First-principles data

crystal, system, theory, remark, result
F-43m GaAs host with zinc incorporated at 3.12% of the gallium lattice positions (6.9×10²⁰ cm⁻³), "non-SOC calculation, ordered array of neutral impurities, host at its undoped r2SCAN lattice constants", HSE06 on r2SCAN geometries, this method missed its lab check, "calculated E_g(doped) − E_g(undoped), taken between host-like band edges -0.034 eV"
β-Ga₂O₃ (C2/m) with substitutional Al_Ga at a concentration of 3.2×10²¹ cm⁻³ (8.33% of Ga sites), "r2SCAN cell dimensions of the dopant-free crystal, periodic neutral dopants on 6-coordinate sites with O ligands, local point group m, spin-orbit effects excluded", HSE06 on r2SCAN geometries, "this method missed its lab check; another form is close in energy, and other methods may prefer it", "calculated E_g(doped) − E_g(undoped), taken between host-like band edges 0.049 eV"
GaN:Te (P6₃mc) with [Te] = 9.2×10²⁰ cm⁻³ (2.08% of N sites), "non-SOC calculation, ordered array of neutral impurities, host at its undoped r2SCAN lattice constants", HSE06 on r2SCAN geometries, this method missed its lab check, "calculated E_g(doped) − E_g(undoped), taken between host-like band edges -0.240 eV"
InGaZnO4 (R3m) with Ce on 11.1% of the Ga sites (1.4×10²¹ cm⁻³), "crystal with Ga and Zn in separate layers, periodic array of neutral dopants, at the undoped r2SCAN lattice, no spin-orbit coupling", TASK on r2SCAN geometries, "the same calculation in HSE06 missed its lab check; dopant states pin the Fermi level, so the carrier count is an estimate", "calculated E_g(doped) − E_g(undoped), taken between host-like band edges 0.072 eV"
InGaZnO4 (R3m) with Zr on 11.1% of the In sites (1.4×10²¹ cm⁻³), "crystal with Ga and Zn in separate layers, periodic array of neutral dopants, at the undoped r2SCAN lattice, no spin-orbit coupling", TASK on r2SCAN geometries, the same calculation in HSE06 missed its lab check, "calculated E_g(doped) − E_g(undoped), taken between host-like band edges 0.040 eV"
"β-Ga₂O₃:Ti (C2/m, [Ti] = 9.5×10²⁰ cm⁻³, on 2.5% of Ga sites)", "periodic supercell, dopant charge state q = 0, site next to 6 O, undoped r2SCAN cell parameters, SOC not included", LAK on r2SCAN geometries, "the same calculation in HSE06 missed its lab check; dopant states pin the Fermi level, so the carrier count is an estimate", "calculated E_g(doped) − E_g(undoped), taken between host-like band edges 0.081 eV"
P63mc 4H-SiC with 2.08% N occupancy of the Si sublattice (1.0×10²¹ cm⁻³), "neutral dopant in a periodic supercell, hexagonal site with 4 C neighbors, undoped r2SCAN lattice parameters, 3m site symmetry, without SOC", HSE06 on r2SCAN geometries, "not checked against measurements; another form is close in energy, and other methods may prefer it; other states lie between the host-like edges", "calculated E_g(doped) − E_g(undoped), taken between host-like band edges 0.075 eV; calculated doped-supercell band gap (filled to empty bands, sampled k-points) 1.879 eV"
Si₃Ge (space group P-4m2) in which As replaces 3.12% of the Ge atoms (3.8×10²⁰ cm⁻³), "neutral dopants arranged periodically in an ordered alloy, fixed undoped r2SCAN cell, without spin-orbit interaction", LAK on r2SCAN geometries, the same calculation in HSE06 missed its lab check, "calculated E_g(doped) − E_g(undoped), taken between host-like band edges -0.070 eV"
"In-doped ZnO (P63mc, 6.25% of Zn sites substituted, 2.6×10²¹ cm⁻³)", "non-SOC calculation, ordered array of neutral impurities, host at its undoped r2SCAN lattice constants", TASK on r2SCAN geometries, the same calculation in HSE06 missed its lab check, "calculated E_g(doped) − E_g(undoped), taken between host-like band edges -0.415 eV"
F-43m SiGe host with boron incorporated at 0.926% of the germanium lattice positions (2.2×10²⁰ cm⁻³), "neutral dopants arranged periodically in an ordered alloy, fixed undoped r2SCAN cell, without spin-orbit interaction", LAK on r2SCAN geometries, the same calculation in HSE06 missed its lab check, "calculated E_g(doped) − E_g(undoped), taken between host-like band edges -0.008 eV"
silicon (space group Fd-3m) substitutionally doped with boron to 7.7×10²⁰ atoms/cm³ (1.56 atomic percent), "non-SOC calculation, ordered array of neutral impurities, host at its undoped r2SCAN lattice constants", LAK on r2SCAN geometries, the same calculation in HSE06 missed its lab check, "calculated E_g(doped) − E_g(undoped), taken between host-like band edges -0.013 eV"
"Ti-doped InGaZnO₄ (R3m, 25% of Ga sites substituted, 3.1×10²¹ cm⁻³)", "Ga/Zn layer-ordered crystal, periodic neutral dopants, pristine r2SCAN cell, no SOC", TASK on r2SCAN geometries, "the same calculation in HSE06 missed its lab check; dopant states pin the Fermi level, so the carrier count is an estimate", "calculated E_g(doped) − E_g(undoped), taken between host-like band edges 0.261 eV"